Computed values

RPBE//r2SCAN+rVV10 run on amorphous SiO2 film surface carrying 4.1 fluorine atoms per nm², etch step (*O)SiF3 + F(g) → *O• + SiF4(g) (F• breaking the last Si-O back bond, from the Si side; once the site has reacted with 2 HF), initial bond lengths at one Si site: Si–F 1.56, 1.57, 1.57 Å, Si–O 1.60 Å, cell area 1.45 nm² (remark: r2SCAN+rVV10 missed its lab check on barriers; no saddle was found; one patch of a glass that a learned potential made; one site of one small amorphous model; semilocal DFT tends to lower or remove radicals' barriers; the surface is metastable, as it has a lower form) finished: overall barrier (largest rise from any state to a later one, desorption included) = 0.00 eV
BEEF-vdW on rescaled rev-vdW-DF2 geometries run on inward Si diffusion at Rh(111), 1.8 Si atoms/nm², from the most stable surface site to the most stable site 2.15–4.3 Å below the surface (remark: not checked against measurements; the saddle leads to a state with a displaced host atom) finished: overall barrier (without zero-point energy) = 2.64 eV
rev-vdW-DF2 run on inward diffusion of O at the Ni/Si-terminated NiSi(010) surface, axes b < a < c, the most weakly bound atom of an adsorbed layer of 10.4 O atoms/nm² (6 per cell), with the others left on the surface, from its most stable site on the surface to that up to 2.15 Å deep (remark: not checked against measurements; a whole plane shifted sideways, so it may depend on the slab's size) finished: overall barrier (without zero-point energy) = 2.44 eV, zero-point correction to the barrier = -0.03 eV, rate prefactor (300 °C) = 7.3e+12 s⁻¹
RPBE//r2SCAN+rVV10 run on RuAl(110) with 1.0 F per nm² on its terrace, etch step *RuF3 + *F → RuF4(g) (the Ru is an adatom, and takes F from the terrace), 1.00 nm² cell (remark: not checked against measurements; a higher saddle may lie on the way; its electronic state is in doubt; r2SCAN+rVV10's magnetism here may be an artefact; the open-shell product is less sure) finished: overall barrier (largest rise from any state to a later one, desorption included) = 4.12 eV
RPBE//r2SCAN+rVV10 run on clean β-Ga2O3(010) surface, etch step *OH + *OH → *O + H2O(g) (H2O forming from OH and a neighbouring OH; once the site has reacted with 2 HCl), lateral cell size: 1.37 nm² (remark: not checked against measurements; a higher saddle may lie on the way; includes a rearrangement after desorption; the initial surface may have a lower form; the saddle covers only a later part of the step; the surface is metastable, as it has a lower form) finished: overall barrier (largest rise from any state to a later one, desorption included) = 2.00 eV
r2SCAN+rVV10 run on bare GaP(110), etch step (*P)2(*PH)GaBr → the surface without it + GaBr(g) (GaBr leaving; once the site has reacted with 1 HBr), 1.25 nm² cell (remark: not checked against measurements; a spin crossing wasn't calculated; it's only for a move to another site; the saddle may be that of another motion) finished: overall barrier (largest rise from any state to a later one, desorption included) = 3.33 eV
RPBE//r2SCAN+rVV10 run on amorphous AlF3, ligand transfer F* + Al(CH3)3 → CH3* + AlF(CH3)2, which hands CH3 to a top Al atom (originally bonded to 5 F), 1.39 nm² cell (remark: r2SCAN+rVV10 missed its lab check on barriers; a higher saddle may lie on the way; a more strongly bound state lies off this path; one site of one small amorphous model) finished: overall barrier (largest rise from any state to a later one, desorption included) = 0.46 eV
RPBE on rescaled rev-vdW-DF2 geometries run on B out-diffusion at the Ru(10-11) surface, absorbed B (up to 2.15 Å deep) to adsorbed, each in its lowest-energy site, 1.5 atoms/nm² (remark: not checked against measurements; a host atom moved far off its site) finished: overall barrier (without zero-point energy) = 0.44 eV
RPBE//r2SCAN+rVV10 run on hydroxylated monoclinic HfO2(001), with 7.6 bridging OH per nm², reaction O-H* + Zr(NMe2)4 → O-Zr(NMe2)3* + HNMe2 (first ligand exchange), 1.06 nm² cell (remark: r2SCAN+rVV10 missed its lab check on barriers; no saddle was found; the barrier from the intact adsorbed state is unknown) finished: overall barrier (largest rise from any state to a later one, desorption included) = 0.52 eV
RPBE on rescaled rev-vdW-DF2 geometries run on inward diffusion of S at the Si-terminated MnP-type RhSi(011) surface, b < a < c setting, 1.3 S/nm², from the most stable surface site to the most stable site within 2.15 Å of the surface (remark: not checked against measurements; the saddle leads to a state with a displaced host atom) finished: overall barrier (without zero-point energy) = 3.84 eV
r2SCAN+rVV10 on rescaled rev-vdW-DF2 geometries run on O in-diffusion at the Mo/Si-terminated tetragonal MoSi2(110) surface, 3 O adatoms per cell (5.6 per nm²), the least tightly bound one going from its lowest-energy absorbed state up to 2.15 Å deep to the lowest-energy one 2.15–4.3 Å deep, the rest staying on the surface (remark: not checked against measurements; metastable, as a structure with another adatom moved lies lower) finished: overall barrier (without zero-point energy) = 3.05 eV
ωB97M-V//r2SCAN+rVV10 run on hydroxylated bixbyite Y2O3(111), OH_br density = 3.1 nm⁻² (br = bridging), reaction O-H* + SiH3(NiPr2) → O-SiH3* + HNiPr2 (first ligand exchange), 1.94 nm² simulation cell (remark: r2SCAN+rVV10 missed its lab check on barriers; a higher saddle may lie on the way; the path ends above the lowest product, and the step's own rise may be far lower) finished: overall barrier (largest rise from any state to a later one, desorption included) = 1.29 eV
RPBE on rescaled rev-vdW-DF2 geometries run on inward diffusion of S at the Si/Ti-terminated Ti5Si3(0001) surface, 2.1 S atoms/nm², from its most stable site up to 2.15 Å deep to that 2.15 to 4.3 Å deep (remark: not checked against measurements) finished: overall barrier (without zero-point energy) = 3.47 eV
RPBE on rescaled rev-vdW-DF2 geometries run on near-surface diffusion of C deeper into Si/Ti-terminated TiSi(210), axes b < c < a, 1.0 C atoms/nm², from its most stable site up to 2.15 Å deep to that 2.15 to 4.3 Å deep (remark: not checked against measurements; a host atom moved far off its site) finished: overall barrier (without zero-point energy) = 1.69 eV
RPBE//r2SCAN+rVV10 run on hydroxylated α-Al2O3(0001), with 15.3 bridging OH per nm², reaction O-H* + Fe(iPr-amd)2 → O-Fe(iPr-amd)* + HiPr-amd (first ligand exchange; iPr-amd = N,N'-diisopropylacetamidinato), 1.37 nm² cell (remark: r2SCAN+rVV10 missed its lab check on barriers) finished: overall barrier (largest rise from any state to a later one, desorption included) = 2.65 eV
r2SCAN+rVV10 run on fluorinated rutile SnO2(110) slab with 9.3 surface F per nm², ligand transfer F* + AlCl2(CH3) → Cl* + AlFCl(CH3), which hands Cl to a top Sn atom (originally bonded to 5 O and 1 F), in-plane supercell area: 1.29 nm2 (remark: this method missed its lab check on barriers; a lower path may exist; sensitive to the slab's thickness; the product has a lower form) finished: overall barrier (largest rise from any state to a later one, desorption included) = 3.07 eV
ωB97M-V//r2SCAN+rVV10 run on LiF(100) surface, ligand transfer F* + Si(CH3)3(OCH3) → OCH3* + SiF(CH3)3, which hands OCH3 to a top Li atom (originally bonded to 5 F), in-plane supercell area: 1.18 nm2 (remark: r2SCAN+rVV10 missed its lab check on barriers; a lower path may exist; a surface atom is also pulled from its site; the product has a lower form) finished: overall barrier (largest rise from any state to a later one, desorption included) = 3.15 eV
RPBE on rescaled rev-vdW-DF2 geometries run on outward diffusion of N at the ferromagnetic Ni(111) surface, the most weakly bound atom of an adsorbed layer of 4.2 N atoms/nm² (2 per cell), with the others left on the surface, from its most stable site up to 2.15 Å deep to that on the surface (remark: not checked against measurements; the saddle leads to a state with another adatom moved) finished: overall barrier (without zero-point energy) = 0.50 eV
r2SCAN+rVV10 run on hydroxylated monoclinic ZrO2 (-111) with terminal OH, bridging OH and H2O densities of 2.3, 2.3 and 2.3 nm⁻² respectively, reaction O-H* + Sn(NMe2)4 → O-Sn(NMe2)3* + HNMe2 (first ligand exchange), 1.33 nm² simulation cell (remark: this method missed its lab check on barriers; a barrierless path may exist; a lower path may exist; the path ends above the lowest product, and the step's own rise may be far lower) finished: overall barrier (largest rise from any state to a later one, desorption included) = 1.07 eV
HSE06-D3(BJ)//r2SCAN+rVV10 run on hydroxylated bixbyite In2O3(111), OH_br density = 3.4 nm⁻² (br = bridging), reaction O-H* + InMe3 → O-InMe2* + CH4 (first ligand exchange), 1.78 nm² simulation cell (remark: r2SCAN+rVV10 missed its lab check on barriers; the path ends above the lowest product, and the step's own rise may be far lower) finished: overall barrier (largest rise from any state to a later one, desorption included) = 0.89 eV
r2SCAN+rVV10 on rescaled rev-vdW-DF2 geometries run on inward C diffusion at the FM Co(0001) surface, 2.1 C/nm², most stable surface site → most stable subsurface site within the top 2.15 Å (remark: the same calculation in rev-vdW-DF2 missed its lab check) finished: overall barrier (without zero-point energy) = 1.32 eV
RPBE//r2SCAN+rVV10 run on Pd(111) with a terrace Br coverage of 1.0 nm⁻², etch step *PdBr + *Br → PdBr2(g) (the Pd is an adatom, and takes Br from the terrace), in-plane supercell area: 1.05 nm2 (remark: not checked against measurements; a higher saddle may lie on the way; another form of the site takes a further ligand with no barrier; its electronic state is in doubt; the open-shell product is less sure; the saddle may be that of another motion) finished: overall barrier (largest rise from any state to a later one, desorption included) = 2.40 eV
r2SCAN+rVV10 on rescaled rev-vdW-DF2 geometries run on inward F diffusion at Al-terminated θ-CuAl2(001), 4 F adatoms per cell (5.5 per nm²), the least tightly bound one going from its lowest-energy adsorbed state to its lowest-energy absorbed state up to 2.15 Å deep, the rest staying on the surface (remark: not checked against measurements; the saddle leads to a state with another adatom moved) finished: overall barrier (without zero-point energy) = 2.03 eV
r2SCAN+rVV10 on rescaled rev-vdW-DF2 geometries run on inward diffusion of N at the Al/Ir-terminated IrAl(110) surface, the most weakly bound atom of an adsorbed layer of 5.9 N atoms/nm² (3 per cell), with the others left on the surface, from its most stable site up to 2.15 Å deep to that 2.15 to 4.3 Å deep (remark: not checked against measurements; the layer reconstructs the surface, and other reconstructions may be lower) finished: overall barrier (without zero-point energy) = 2.58 eV